{"compound": "thermal ALD of Rh on Rh(211) from Rh(cod)Cp, then HCOOH", "system": "doses: 10 Pa for 2 s then 100 Pa for 10 s, with 5 s purges, cod: 1,5-cyclooctadiene", "method": "a mean-field microkinetic model on r²SCAN+rVV10//rev-vdW-DF2 (worse than guessing on published processes)", "remark": "this model missed its lab check; every site acts as a step edge in the model; the precursor already loosens a ligand as it lands; the model has no sink for the precursor's carbon, so any that stays limits growth; the slab's lower magnetic state isn't used; no growth of Rh, with solid C favoured; that may be false, as this functional puts deposition too far uphill", "net areal density of Rh atoms added per cycle at 100 °C [atoms/nm²]": 0.00, "net areal density of Rh atoms added per cycle at 200 °C [atoms/nm²]": 0.00, "net areal density of Rh atoms added per cycle at 300 °C [atoms/nm²]": 0.097}
{"compound": "thermal ALD of RhSi on Si-terminated MnP-type RhSi(011) (axes b < a < c) from Rh(acac)(CO)2, then SiH2Cl2", "system": "doses: 10 Pa for 2 s then 100 Pa for 10 s, with 5 s purges, acac: acetylacetonate", "method": "a mean-field microkinetic model on r²SCAN+rVV10//rev-vdW-DF2 (worse than guessing on published processes)", "remark": "this model missed its lab check; growth from the precursor alone may be false; the precursor already loosens a ligand as it lands; the model has no sink for the precursor's carbon, so any that stays limits growth; some by-products' volatility is assumed; no growth of RhSi, with solid SiO2 favoured; that may be false, as this functional puts deposition too far uphill; not yet steady", "net areal density of Rh atoms added per cycle at 200 °C [atoms/nm²]": 0.00, "net areal density of Si atoms added per cycle at 200 °C [atoms/nm²]": 0.023}